compound & system & method & remark & minimum segregation energy over all sites, relative to a substitutional site in bulk Ru (negative if bound) [eV] \\
\hline
Mo at the Σ13 (31-40)[0001] symmetric tilt grain boundary in hcp Ru & one solute atom per 0.83 nm² & r²SCAN & this method missed its lab check & -0.38 \\